DFT results

formula & case & functional & remark & ⁷¹Ga C_Q [MHz] \\
\hline
amorphous InGaZnO$_{4}$ generated with a cooling rate of 3 K/ps & Ga atom (bonded to 4 O at 1.84 to 1.93 Å) (the higher in coupling of 2 such), defect-free, quenched sample 4 & LAK on r²SCAN geometries & such values missed their lab check; a learned potential made the glass & 13.4 \\